First-principles data

Formula  Space group  System  Method  Cleavage energy [meV/Å^2]  Half the trace of the surface stress tensor (tensile positive) [N/m]
SnCrSe3(001) surface  P21/m, no. 11  Se termination above Se and Sn  r2SCAN+rVV10  19.7  0.1
VF4(100) surface  P21/c, no. 14  F termination above F and V  r2SCAN+U+rVV10  17.4  0.0
Te2O3F2(001) surface  P-1, no. 2  F termination above OF  r2SCAN+rVV10  37.5  0.0
MnPd2O6  P-31m  (0001) surface, ending in 3 O over MnPd2  r2SCAN+rVV10  26.8  0.3